When a substitutional Ga impurity at the Ta site (GaTa) in α-Ta2C (P-3m1, no. 164) (16.7% Ga) is calculated with PBEsol, the electronic density of states near the Fermi level (within about 0.4 eV) is 0.382 states/eV per atom.